compound	symmetry	system	functional	remark	result
amorphous In-Ga-Zn oxide (In:Ga:Zn = 3:2:1)	-	Zn atom (bonded to 3 O; to 4 O without the defect; 2.55 Å from the defect) at an O vacancy holding one H (charge +1; as H on metal; the missing O was bonded to 1 In, 1 Ga and 2 Zn; nearest metals Ga at 1.9 Å, Zn at 2.3 Å, In at 2.5 Å, Zn at 2.6 Å and Ga at 3.2 Å)	r2SCAN meta-GGA	not checked against measurements; a learned potential made the glass; includes a lasting rearrangement of the glass; without the cell's charged background, about 0.2 eV higher per unit of positive charge; with the core hole its sign may differ	Zn 1s XPS binding energy shift (initial-state approximation) referenced to the mean of all Zn sites in the defect-free film 0.33 eV; ΔE_B(Zn 1s, initial state) with respect to the same site in the defect-free cell 0.42 eV
hydroxylated monoclinic HfO2(-111), with 2.3 terminal OH and 2.3 bridging OH per nm²	-	band of the Hf-O stretch of O bonded to Hf and Mo (mixed with the antisymmetric Hf-O stretch of O bonded to three Hf and Mo; the higher in wavenumber of 2 such; 2 modes per cell) at the reacting site after the step O-H* + O-MoO2Cl* → (O)2MoO2* + HCl (earlier: MoO2Cl2 binds at O-H and loses Cl as HCl), 1.3 nm² cell	rev-vdW-DF2	not checked against measurements; other bonds also changed, which the equation doesn't show; the product may have lower forms; less sure, as it couples to atoms that were held	IR intensity per cell with the field normal to the surface 16 km/mol
Si on Ga's site with added H near the interface of Al2O3 on GaN(0001)	-	Al2O3/GaN interface 1, gallium-polar (0001) orientation of the GaN, 0.9 Å into the GaN	r2SCAN meta-GGA	one site in one model; the passivant doesn't stay bonded at the defect; not checked against measurements	ΔE_rxn for passivation at E_F = (E_C + E_V)/2 of GaN (molecular H2 reservoir, negative = exothermic) 0.14 eV
Ru_2 on TiN(111):NH, with NH in all sites of the next N layer	-	minimum-energy configuration found, non-reacted with the surface	RPBE	the same calculation in r2SCAN+rVV10 missed its lab check; the intact adatom is only metastable; rests on an intact structure that is metastable against reacting with the surface; an idealized termination	E_b/n relative to isolated adatoms (positive = attractive) -0.03 eV; ΔE for detaching one adatom to infinite separation on the surface -0.06 eV
amorphous InGaZnO4	-	Zn atom (neighbours O at 1.96, 2.12 and 2.15 Å; H at 1.78 Å; nearest metal Zn at 2.51 Å; 1.56 Å from the defect) at an O vacancy holding one H (charge -1; as H on metal; the missing O was bonded to 1 Ga and 3 Zn; nearest metals Zn at 1.6 Å, Zn at 1.8 Å, Ga at 1.9 Å, Zn at 2.0 Å and In at 3.4 Å)	LAK ΔSCF on r2SCAN geometries	not checked against measurements; a learned potential made the glass; metals trap two of the electrons, and in HSE06 such forms are almost never as stable as charge +1; without the cell's charged background, about 0.2 eV higher per unit of positive charge	Zn 2p XPS binding energy shift vs. the mean over Zn atoms in the defect-free film -0.03 eV
orthorhombic ordered Mg0.5Zn0.5O	Pmc2_1	Cu_Mg, chemically ordered alloy	r2SCAN meta-GGA	-	r_min(Cu–O), charge state q = +1 1.91 Å; Cu off-site displacement, q = +1 0.07 Å; r_min(Cu–O), charge state q = 0 1.91 Å; Cu off-site displacement, q = 0 0.05 Å; r_min(Cu–O), charge state q = -1 1.98 Å; Cu off-site displacement, q = -1 0.19 Å
a-SiO2 with 4.1 surface OH sites per nm²	-	band of the O-H stretch of hydrogen-bonded OH bonded to Si (one mode per cell) at the reacting site after the step O-H* + O-MoOCl3* → (O)2MoOCl2* + HCl (earlier: MoOCl4 binds at O-H and loses Cl as HCl), cell covering 1.5 square nanometres	DFT (PBEsol)	not checked against measurements; one small patch, and a learned potential made the glass; another conformer than in r2SCAN+rVV10; the product may have lower forms	IR intensity per cell with the field normal to the surface 82 km/mol
N replacing O near the interface of an amorphous HfO2 layer on amorphous InGaZn4O7	-	z = 2.9 Å into a-InGaZn4O7 (z = 0 at interface 2), bonding neighbors: 1 Ga, 3 Zn	HSE06 hybrid DFT	one site in one model; includes a wider rearrangement of the stack; not converged with the cell's size; its depth differs with its charge; this method missed its lab check	defect level (+5/+4) above E_V of a-InGaZn4O7 1.04 eV; conduction band minimum of amorphous InGaZn4O7 minus the (+5/+4) charge transition level 1.43 eV; defect level (+5/+4) above E_V of a-HfO2 1.07 eV; conduction band minimum of amorphous HfO2 minus the (+5/+4) charge transition level 4.49 eV